Computed values

According to DFT (PBEsol), tetragonal tungsten bronze K$_2$LaNb$_5$O$_{15}$ [P4/mbm, no. 127] (-3.6% biaxial strain in the (001) plane, other dimensions held) has a lowest zone-center optical phonon frequency (negative if imaginary) of -197.5 cm-1, an average ε$_∞$ of 5.989, a polarization-averaged long-wavelength refractive index of 2.447 and a Δn (n$_e$ − n$_o$) of 0.094.

According to SevenNet-0 (machine-learned potential), Ti4WC4N [R-3m] has a lowest zone-center optical phonon frequency (negative if imaginary) of 56.72 cm-1.

According to DFT (PBEsol), GaRu$_3$ [Pm$\bar{3}$m, no. 221] has a lowest zone-center optical phonon frequency (negative if imaginary) of 49.83 cm-1.

According to Stillinger-Weber (force field), Cd$_6$S$_2$Se$_3$Te [Pm, no. 6] has a lowest zone-center optical phonon frequency (negative if imaginary) of 59.30 cm-1.

At the DFT (PBEsol) level, Ag$_3$Sr [P6$_3$/mmc, no. 194] shows a lowest zone-center optical phonon frequency (negative if imaginary) of 43.74 cm-1.

At the PET-OMat-S (machine-learned potential) level, B$_4$V [Immm, no. 71] shows a lowest zone-center optical phonon frequency (negative if imaginary) of 417.4 cm-1.

According to PET-OMat-S+D3(BJ) (machine-learned potential), GaHg$_2$LiSe$_4$ [I$\bar{4}$, no. 82] has a lowest zone-center optical phonon frequency (negative if imaginary) of 24.97 cm-1.

At the MACE-MPA-0 (machine-learned potential) level, CdLi$_2$Se$_2$SiTe$_2$ [Fmm2, no. 42] shows a lowest zone-center optical phonon frequency (negative if imaginary) of 42.01 cm-1.